DFT results

According to HSEsol, Al1 N3 Sc2 (P4/mmm, No. 123) has a theoretical direct band gap of 1.011 eV.

At the DFT-PBEsol level, Al1 In1 N3 Y1 (Imm2, No. 44) (at a pressure of 4 GPa) shows a theoretical direct band gap of 1.521 eV.